Simulation summary

Formula, Case, Functional, Remark, Ar Bader charge [e], Displacement of the most displaced atom of the amorphous host [Å], Glass deformation energy E_def [eV]
SiO₂ in non-crystalline form, "one Ar atom, transition-state structure in the ring of 9 Si and 9 O forming one cell's limiting constriction, whose centre lies 2.57 Å from the nearest atom of the undistorted network, shortest contact 2.78 Å from guest Ar to host O", r²SCAN+rVV10, a learned potential made the glass, 0.00, 0.28, 0.11